With DFT (r2SCAN), we obtain for a beryllium substitutional on palladium in L12 FePd$_3$ (substitution level 1/24) a mean distance between the dopant and its 12 nearest neighbours of 2.664 Å and a ΔV$_{atom}$/V$_{atom}$ of -1.101 %.
With optB86b-vdW+U, we obtain for Er substituting for Bi in tetragonal zircon BiVO4 in I41/amd (1 in 6) a cell spin magnetic moment of 3.001 Bohr magnetons and a maximum site-projected spin moment of 2.959 Bohr magnetons.
Calculations on the ordered Ba$_{0.5}$Sr$_{0.5}$Te(1 1 0) surface in #123 (film 17.0 angstroms in thickness) with DFT (PBEsol) yield an ionization energy of 4.3 eV.
Calculations on a slab model of the (010) surface of Ti$_2$GaGe$_3$ (titanium gallium germanide) (approximately 11 Å thick, indexed in the unit cell of the ordered structure) with hybrid DFT (HSE06) yield a workfunction of 4.5 eV.
With DFT (r2SCAN), we obtain for a neutral Li interstitial in wurtzite AlAs in P63mc (48-atom cell, As-rich) an energy of formation of 0.8 eV.
With hybrid DFT (HSE06), we obtain for the (100) surface of WPt3 in Pmmn (4.5 Å film) a workfunction of 5.5 eV.
With DFT-LDA, we obtain for the (0 0 1) face of Ni$_8$Sn$_2$Sb (nickel tin antimonide) in #71 (film 10.9 angstroms in thickness) an electronic DOS in a window of about ±0.2 eV centered on the Fermi energy of 0.811 states/eV per atom.
Calculations on Bi5 S1 Sb1 Te8 in #8 with PBE0 yield a computed band gap of 1.4 eV.
Calculations on the (0 0 1) face of AuO (gold oxide) in #15 (film 10.2 angstroms in thickness) with hybrid DFT (HSE06) yield an electronic DOS in a window of about ±0.2 eV centered on the Fermi energy of 0.561 states/eV per atom.
Calculations on a neutral missing zirconium atom (15-fold site) in Zr$_3$InN (zirconium indium nitride) in #63 (30-atom cell, μ$_i$ = μ$_i$(pure element)) with OFR2 (remark: doubtful: it includes the strain energy of another functional's geometry) yield an energy of formation of 3.3 eV.
With DFT (PBEsol), we obtain for a slab model of the (001) surface of intermetallic FeNi$_2$ (t ≈ 9 Å, outermost Fe atoms replaced with Pt) a computed band gap of 0.0 eV.
Calculations on Y$_2$ScIn$_3$Se$_6$ (yttrium scandium indium selenide) in #12 with DFT (PBEsol) yield a cell length a of 6.940 Å, a unit-cell edge length b of 11.97 Å and a lattice parameter c of 7.908 Å.
With DFT (r2SCAN), we obtain for a (101) film of Pt4Au (about 10 Å thick ({531} on the underlying cubic axes)) an electronic DOS in a window of about ±0.2 eV centered on the Fermi energy of 1.457 states/eV per atom.
Calculations on a slab model of the (100) surface of LaPdAuGe$_2$ (lanthanum palladium gold germanide) (approximately 9 Å thick, indexed in the unit cell of the ordered structure) with DFT (r2SCAN) yield an electronic DOS in a window of about ±0.2 eV centered on the Fermi energy of 0.513 states/eV per atom.
Calculations on a molybdenum substitutional on tin in A15 Ta$_3$Sn (substitution level 1/8) with hybrid DFT (HSE06) yield a substitution energy E$_{sub}$ of 0.1 eV.
With DFT (r2SCAN), we obtain for neutral antisite gallium on the aluminum sublattice (site 1 of 3) in In$_2$Ga$_2$Al$_3$N$_7$ (indium gallium aluminum nitride) in #8 (28-atom host supercell) a computed largest gap near E$_F$ of 1.650 eV and a computed energy separation between the highest filled and lowest empty states of 1.650 eV.
Calculations on the intermetallic Sr$_2$Ag$_2$In(1 0 0) surface in #15 (film 5.1 angstroms in thickness) with hybrid DFT (HSE06) yield a computed band gap of 0.0 eV.
With MVS, we obtain for the intermetallic Ti$_4$RuPd(1 0 1) surface in #123 (film 5.8 angstroms in thickness) a workfunction of 3.3 eV.
With DFT (r2SCAN), we obtain for neutral antisite aluminum on the silver sublattice (5-fold site) in intermetallic BaAg$_2$Al$_2$ in #129 (30-atom host supercell) an electronic DOS in a window of about ±0.4 eV centered on the Fermi energy of 0.509 states/eV per atom.
Calculations on V substituting for Ti in LiNbO3-type MgTiO3 in R3c (1 in 8) with DFT (PBEsol) yield a substitution energy E$_{sub}$ of 2.6 eV.
Calculations on the (010) surface of Ti3Ru in Immm (6.7 Å film) with HSEsol (remark: doubtful: it includes the strain energy of another functional's geometry) yield a surface formation energy of 2.5 J/m².
Calculations on a cobalt substitutional on zinc in ordered Mg$_{0.5}$Zn$_{0.5}$Rh$_2$Ga in #123 (substitution level 1/4) with DFT (r2SCAN) yield a substitution energy E$_{sub}$ of 1.2 eV.
With MACE-MPA-0 (machine-learned potential), we obtain for Si substituting for Al (site 3 of 6) in RuCu3Al6 in P3m1 (1 in 24) a substitution energy E$_{sub}$ of 0.2 eV.
With SOGGA, we obtain for SrO$_2$ (strontium oxide) in #139 a computed band gap of 2.6 eV.